Computed values

| formula | space group | case | theory | remark | top optical phonon [cm⁻¹] |
|---|---|---|---|---|---|
| IO₂F | Cc, monoclinic | +1% (010) biaxial strain | r²SCAN+D3(BJ) | doubtful: it relaxed to a cell whose proportions differ from the given one's by over 8%; without LO-TO splitting | 891 |